Q: What does r2SCAN+rVV10 give for polar Pca2₁ orthorhombic Hf₀.₅Zr₀.₅O₂ ((111) film at +2% biaxial strain, one quasi-random Hf16Zr16O64 cell)?
A: The cell volume normalised by the number of cation sites is 34.28 Å³, the ⟨δ_polar⟩ of the anions from fluorite sites is 0.267 angstrom and the in-plane film stress, averaged over the two in-plane directions (tensile > 0) is 6.8 GPa.

Task: estimate the B3LYP-D4/C-PCM result for the intermediate in the aqueous cleavage of the Si-O bond of SiH2(OH)-OSiH3 (a cluster model of hydrogen silsesquioxane) by water (3 further explicit waters, in pure water, associative path; at this point: adduct).
Answer: Si(central)–O(leaving) bond length 1.842 angstrom

Task: estimate the PBEsol + defect scattering theory result for a substitutional Pt impurity at the Al site (Pt_Al) in cubic NiAl (Pm3̄m) (remark: not checked against measurements).
Answer: dilute-limit defect resistivity per at.% 5.93 μΩ cm per at.%

Task: estimate the RPBE//rev-vdW-DF2 result for the reaction SiClF3* → SiF3* + Cl* on Ru/Si-terminated CsCl-type RuSi(110) (remark: not checked against measurements).
Answer: reaction energy for separately adsorbed reactants and products -0.29 eV

Task: estimate the LDA on r2SCAN+rVV10 geometries result for an unsupported (101) nanosheet comprising 8 cationic layers of orthorhombic Pca21-Hf₀.₅Zr₀.₅O₂ (polar axis c, Hf and Zr in alternate planes, with 1 H2O taken up on each face and 1 × (H⁺ taken off on the positive face and H⁺ added on the negative face) per 37 Å² cell) (remark: not checked against measurements; sensitive to the arrangement of H).
Answer: vacuum level difference between the polar faces (positive minus negative) -0.24 eV

Q: What does HSE06 give for Zr on a lattice site (Zr_Ge) in Ge-I (neutral, Zr relaxed off the site) (remark: from a small supercell, whose images affect the defect strongly)?
A: The interatomic distance from Zr to each of its 3 nearest Ge among the neighbours of Zr and of its original site is 2.57 angstrom, the Zr–Ge stretching force constant for the 3 nearest Ge atoms among the neighbors of Zr and of its initial site is 9.9 eV/Å², the Zr–Ge distance (4th nearest Ge among the neighbors of Zr and of its original site) is 2.92 angstrom, the longitudinal spring constant between zirconium and its 4th nearest germanium atom among the neighbors of its relaxed and initial positions is 2.7 eV/Å², the d(Zr–Ge) for the 5th–7th nearest Ge atoms among those neighbouring Zr or its original site is 3.25 angstrom and the stretching constant k(Zr–Ge) for the 5th–7th nearest Ge among atoms neighboring Zr or its starting site is 0.7 eV/Å².

Q: What does LC-ωPBE-D3(BJ)/SMD//B3LYP-D4 give for the aqueous cleavage of the Si-N bond of SiH-NH at a corner of the cage Si4(NH)6, whose other corners bear H (a cluster model of silicon nitride) by acid hydrolysis with H3O⁺ (3 further explicit waters, etchant at 1 mol/L, associative path) (remark: this method missed its lab check; no saddle was found, so a constrained structure stands in for it)?
A: The ΔG_TS1 relative to the sum of the isolated reactants (Si–O bond making, T = 25 °C) is -9.1 kJ/mol.

Task: estimate the ωB97M-V//ωB97X-D3(BJ) result for the gas-phase protolysis Pt(MeCp)(CH3)3 + HCl → Pt(CH3)3Cl + MeCpH (MeCpH: 1-methylcyclopentadiene) (remark: this method missed its lab check on activation energies; a lower saddle may exist).
Answer: H(TS) − H(separated reactants) at 298 K on the singlet (S = 0) surface 73.0 kJ/mol

Task: estimate the HSE06 on r2SCAN+rVV10 geometries result for the nonpolar orthorhombic Pbcn polymorph of HfO₂ at an Ga cation fraction of 18.8% and a compensating O-vacancy site fraction of 4.69% (stress-free, one quasi-random Hf26Ga6O61 cell) (remark: not checked against measurements).
Answer: relative energy with respect to the ferroelectric Pca2_1 phase -31.2 meV per formula unit

Task: estimate the rev-vdW-DF2 result for Ni-substituted θ-CuAl₂(001) (Al-terminated, one Al → Ni, site depth 2.3 Å) (remark: this method missed its lab check on pure metals).
Answer: energy change on replacing one Al with Ni (solid Al and ferromagnetic solid Ni reservoirs) -0.12 eV and ΔE_seg (this site minus the equivalent site at 4.7 Å depth) -0.09 eV

Task: estimate the CCSD(T)//ωB97X-D3(BJ) result for gaseous VS (name: vanadium monosulfide) (remark: not checked against measurements).
Answer: ionization energy without geometry relaxation 7.59 eV, adiabatic ionization energy (AIE) 7.55 eV and EA_vert 1.27 eV

Q: What does scalar-relativistic Hartree-Fock give for an isolated neutral N–Sn atom pair (lowest electronic state found, relative to the separate atoms) (remark: not checked against measurements)?
A: The potential energy of interaction with the atoms 0.45 Å apart is 995.8 eV, the potential energy of interaction with the atoms 0.5 Å apart is 738.5 eV, the potential energy of interaction with the atoms 0.6 Å apart is 415.0 eV, the potential energy of interaction with the atoms 0.7 Å apart is 244.4 eV, the potential energy of interaction with the atoms 0.8 Å apart is 150.4 eV and the potential energy of interaction with the atoms 0.9 Å apart is 95.72 eV.